Simulation summary

SOGGA gives the (001) surface plane of Zr-In compound Zr<sub>2</sub>In in C2/m (slab thickness = 13.8 Å) a WF of 3.66 eV.

DFT (r2SCAN) predicts that the (110) surface of IrCu8 in I4/mmm (10.8 Å film) has a WF of 4.49 eV.

vdW-DF-cx predicts that the (100) surface plane of Co-Cu-Al compound CoCuAl in P2<sub>1</sub>/m (slab thickness = 15.4 Å) has a WF of 4.49 eV.

DFT (PBEsol) predicts that the (010) surface plane of lanthanum ruthenium iron silicide (La<sub>2</sub>RuFeSi<sub>4</sub>) in Amm2 (slab thickness = 10.5 Å) has a WF of 3.79 eV.

hybrid DFT (HSE06) predicts that a (100) film of calcium indium nitride (CaInN) (film thickness ~11 Å, plane indexed on the ordered lattice, Ag replacing the outermost In atoms) has a WF of 3.50 eV.

DFT (PBEsol) predicts that the (001) surface plane of lanthanum cobalt carbide (LaCoC) in P2<sub>1</sub>/c (slab thickness = 11.1 Å) has a WF of 2.85 eV.

DFT (r2SCAN) predicts that the (010) surface of Hf2Ti3Ge4 in P21/c (13.7 Å film) has a WF of 3.43 eV.

DFT (r2SCAN) predicts that the (110) surface of Hf2MoPtSi2 in Pmn21 (9.7 Å film) has a WF of 4.21 eV.

mTASK gives the (110) surface plane of Ag-Sn compound AgSn in I4/m (slab thickness = 22.5 Å) a WF of 3.86 eV.

hybrid DFT (HSE06) gives a (0001) film of Nb-Au compound NbAu<sub>4</sub> (approximately 12 Å thick, {111} in cubic notation) a WF of 4.83 eV.

DFT (r2SCAN) predicts that the (001) surface of Ti2Nb in I4/mmm (17.5 Å film) has a WF of 3.35 eV.

HSE03 gives the (110) surface plane of Au-Al compound Au<sub>2</sub>Al in Fm-3m (slab thickness = 12.7 Å) a WF of 4.67 eV.

AM05 gives Mg<sub>2</sub>La<sub>3</sub>Pt<sub>2</sub>AuIn(010) in Amm2 (slab thickness = 13.2 Å) a WF of 1.88 eV.

r2SCAN+SOC predicts that the (110) surface plane of Hf-Zr-Zn compound HfZr<sub>2</sub>Zn<sub>3</sub> in P4/mmm (slab thickness = 7.0 Å) has a WF of 4.26 eV.

TM predicts that Y<sub>5</sub>TeSe<sub>5</sub>(100) in C2/m (slab thickness = 12.2 Å) has a WF of 3.26 eV.

r2SCAN+D3(BJ)-ATM+SOC gives the (100) surface plane of gold copper tin antimonide (Au<sub>2</sub>Cu<sub>2</sub>SnSb) in I4mm (slab thickness = 6.2 Å) a WF of 4.59 eV.

HISS gives the (110) surface plane of Mg-La-Cu-Zn compound MgLaCuZn in F-43m (slab thickness = 12.2 Å) a WF of 2.97 eV.

DFT (r2SCAN) predicts that the (10-10) surface of TaRu5 in P-62m (4.1 Å film) has a WF of 4.40 eV.

hybrid DFT (HSE06) predicts that the (10-10) surface plane of magnesium nickel indium germanide (Mg<sub>3</sub>NiIn<sub>3</sub>Ge<sub>2</sub>) in P-62m (slab thickness = 18.8 Å) (remark: doubtful) has a WF of 3.98 eV.

vdW-DF3-opt1 gives the point defect Al<sub>Pt</sub> in a sheet of platinum(IV) selenide (PtSe<sub>2</sub>) (site fraction 1/12) a WF of 5.85 eV.

hybrid DFT (HSE06) gives the (010) surface of Cu2Ni3Sn2 in Cm (3.9 Å film) a WF of 4.45 eV.

SOGGA gives the (100) surface plane of hafnium telluride (Hf<sub>2</sub>Te) in C2/m (slab thickness = 22.6 Å) a WF of 3.95 eV.

HISS gives the (100) surface plane of barium copper phosphide (BaCu<sub>8</sub>P<sub>4</sub>) in P-1 (slab thickness = 15.1 Å) a WF of 4.97 eV.

DFT (PBEsol) gives the (100) surface plane of Ti-Co-Pt-Ga compound TiCoPtGa in I-4m2 (slab thickness = 7.7 Å) a WF of 4.35 eV.